DFT results

| formula | method | B-H bond length in the transition state (breaking bond) [angstrom] | modulus of the imaginary harmonic frequency of the transition structure on a rigid slab [cm-1] | q$_{ads}$(TS), net Bader charge [e] | ZPVE correction to the forward barrier height [eV] |
|---|---|---|---|---|---|
| BN(C(CH$_{3}$)(NCH$_{3}$))(CH$_{3}$)* + H* formation from BHN(C(CH$_{3}$)(NCH$_{3}$))(CH$_{3}$)* on a (10$\bar{1}$1)-oriented Ru surface | rev-vdW-DF2 | 1.74 | 674 | -0.57 | -0.06 |